With DFT-HSE06, we obtain for As on Bi's site in rhombohedral Bi2Se3 (R-3m) a distance between As and its nearest neighbor Se in the 0 charge state of 2.47 Å and an off-center distance of the As dopant, charge state 0 of 0.11 Å.